DFT results

compound & space group & system & functional & n(1000 nm, HSE06) & birefringence Δn (λ = 1000 nm, HSE06 bands) \\
\hline
Ag2CdGeO4 & Pmn21, orthorhombic & wavelength: 1000 & HSE06 & 2.03 & 0.059 \\